DFT results

Calculations on the gas-phase reaction NiBr2 + H2 → NiHBr + HBr with transition-state theory on r2SCAN-D4//PBE0-D3(BJ) (remark: not checked against measurements; the saddle lies below the separated products; the program warned about an electronic state; oxidative addition wasn't searched) yield a log10 of the rate per molecule in s⁻¹ under 100 Pa of the co-reactant (200 °C) of -8.8, a log10 of the rate per molecule in s⁻¹ under 100 Pa of the co-reactant (300 °C) of -5.7 and a log10 of the rate per molecule in s⁻¹ under 100 Pa of the co-reactant (400 °C) of -3.5.
Calculations on the gas-phase reaction TeI2 + NH3 → TeI(NH2) + HI with transition-state theory on CCSD(T)//ωB97M-V (remark: not checked against measurements; the saddle lies below the separated products; the barrier from the reactants' complex may be much higher) yield a log10 of the rate per molecule in s⁻¹ under 100 Pa of the co-reactant (200 °C) of -5.8, a log10 of the rate per molecule in s⁻¹ under 100 Pa of the co-reactant (300 °C) of -4.4 and a log10 of the rate per molecule in s⁻¹ under 100 Pa of the co-reactant (400 °C) of -3.4.
With transition-state theory on CCSD(T)//PBE0-D3(BJ), we obtain for the gas-phase reaction WCl4 + NH3 → WCl3(NH2) + HCl (remark: not checked against measurements; the barrier from the reactants' complex may be much higher) a log10 of the rate per molecule in s⁻¹ under 100 Pa of the co-reactant (200 °C) of -2.0, a log10 of the rate per molecule in s⁻¹ under 100 Pa of the co-reactant (300 °C) of -1.0 and a log10 of the rate per molecule in s⁻¹ under 100 Pa of the co-reactant (400 °C) of -0.3.
Calculations on the gas-phase reaction TiCl4 + NH3 → TiCl3(NH2) + HCl with transition-state theory on ωB97M-V//PBE0-D3(BJ) (remark: not checked against measurements; the barrier from the reactants' complex may be much higher) yield a log10 of the rate per molecule in s⁻¹ under 100 Pa of the co-reactant (200 °C) of -5.7, a log10 of the rate per molecule in s⁻¹ under 100 Pa of the co-reactant (300 °C) of -4.1 and a log10 of the rate per molecule in s⁻¹ under 100 Pa of the co-reactant (400 °C) of -3.0.
Calculations on the gas-phase reaction RuCpEt(CO)2 + SiH4 → RuCpH(CO)2 + SiH3Et with transition-state theory on r2SCAN-D4//ωB97M-V (remark: not checked against measurements; the program warned about an electronic state; oxidative addition wasn't searched) yield a log10 of the rate per molecule in s⁻¹ under 100 Pa of the co-reactant (200 °C) of -30.1, a log10 of the rate per molecule in s⁻¹ under 100 Pa of the co-reactant (300 °C) of -24.4 and a log10 of the rate per molecule in s⁻¹ under 100 Pa of the co-reactant (400 °C) of -20.4.
Calculations on the gas-phase reaction POCl3 + H2O → POCl2(OH) + HCl with transition-state theory on CCSD(T)//PBE0-D3(BJ) (remark: not checked against measurements; the barrier from the reactants' complex may be much higher) yield a log10 of the rate per molecule in s⁻¹ under 100 Pa of the co-reactant (200 °C) of -15.5, a log10 of the rate per molecule in s⁻¹ under 100 Pa of the co-reactant (300 °C) of -12.4 and a log10 of the rate per molecule in s⁻¹ under 100 Pa of the co-reactant (400 °C) of -10.1.
Calculations on the gas-phase reaction Nb(OMe)5 + H2O → Nb(OH)(OMe)4 + MeOH with transition-state theory on ωB97M-V//PBE0-D3(BJ) (remark: not checked against measurements; the saddle lies below the separated products; the reactants first form a complex; the barrier from the reactants' complex may be much higher) yield a log10 of the rate per molecule in s⁻¹ under 100 Pa of the co-reactant (200 °C) of 3.3, a log10 of the rate per molecule in s⁻¹ under 100 Pa of the co-reactant (300 °C) of 3.0 and a log10 of the rate per molecule in s⁻¹ under 100 Pa of the co-reactant (400 °C) of 2.8.
With transition-state theory on ωB97M-V//PBE0-D3(BJ), we obtain for the gas-phase reaction W(NtBu)2(NMe2)2 + HF → W(NtBu)2F(NMe2) + HNMe2 (remark: not checked against measurements; the reactants first form a complex; the barrier from the reactants' complex may be much higher) a log10 of the rate per molecule in s⁻¹ under 100 Pa of the co-reactant (200 °C) of 4.3, a log10 of the rate per molecule in s⁻¹ under 100 Pa of the co-reactant (300 °C) of 3.9 and a log10 of the rate per molecule in s⁻¹ under 100 Pa of the co-reactant (400 °C) of 3.6.
With transition-state theory on ωB97M(2)//PBE0-D3(BJ), we obtain for the gas-phase reaction GeH4 + NH3 → GeH3(NH2) + H2 (remark: not checked against measurements; the barrier from the reactants' complex may be much higher) a log10 of the rate per molecule in s⁻¹ under 100 Pa of the co-reactant (200 °C) of -20.7, a log10 of the rate per molecule in s⁻¹ under 100 Pa of the co-reactant (300 °C) of -16.4 and a log10 of the rate per molecule in s⁻¹ under 100 Pa of the co-reactant (400 °C) of -13.3.
With transition-state theory on ωB97M-V//PBE0-D3(BJ), we obtain for the gas-phase reaction AlH3 + H2S → AlH2(SH) + H2 (remark: not checked against measurements; the barrier from the reactants' complex may be much higher) a log10 of the rate per molecule in s⁻¹ under 100 Pa of the co-reactant (200 °C) of 2.9, a log10 of the rate per molecule in s⁻¹ under 100 Pa of the co-reactant (300 °C) of 3.0 and a log10 of the rate per molecule in s⁻¹ under 100 Pa of the co-reactant (400 °C) of 3.1.
With transition-state theory on ωB97M-V, we obtain for the gas-phase reaction VBr4 + NH3 → VBr3(NH2) + HBr (remark: not checked against measurements; the barrier from the reactants' complex may be much higher) a log10 of the rate per molecule in s⁻¹ under 100 Pa of the co-reactant (200 °C) of -5.0, a log10 of the rate per molecule in s⁻¹ under 100 Pa of the co-reactant (300 °C) of -3.6 and a log10 of the rate per molecule in s⁻¹ under 100 Pa of the co-reactant (400 °C) of -2.6.
Calculations on the gas-phase reaction Mg(Me-amd)2 + H2O → Mg(OH)(Me-amd) + HMe-amd (Me-amd: N,N'-dimethylacetamidinato) with transition-state theory on ωB97M-V//PBE0-D3(BJ) (remark: not checked against measurements; the saddle lies below the separated products; the reactants first form a complex; the barrier from the reactants' complex may be much higher) yield a log10 of the rate per molecule in s⁻¹ under 100 Pa of the co-reactant (200 °C) of 4.1, a log10 of the rate per molecule in s⁻¹ under 100 Pa of the co-reactant (300 °C) of 5.1 and a log10 of the rate per molecule in s⁻¹ under 100 Pa of the co-reactant (400 °C) of 5.1.